At the r2SCAN+rVV10 level, the orthorhombic perovskite GdGaO$_3$(110)/orthorhombic AlGaN$_2$(010) [wurtzite (10-10)] interface shows a work of separation of 2.08 J/m², a shortest distance across of 1.87 Å and an interface dipole of -0.134 eV.

At the r2SCAN+rVV10 level, Rh(111) on LiTaO$_3$(10−10) (remark: this method failed a lab check: a work of adhesion's change between two substrates) shows a work of separation of 1.46 J/m², a work of adhesion (at most twice the metal's surface energy) of 1.46 J/m² and a contact angle of 117 degrees.